Calculated properties

Within hybrid DFT (HSE06), trigonal SnGeSi$_6$ (P3m1) is found to have a computed widest DOS gap near the Fermi level E$_F$ of 0.438 eV and a computed HOMO-LUMO energy gap ΔE$_{HL}$ of 0.438 eV.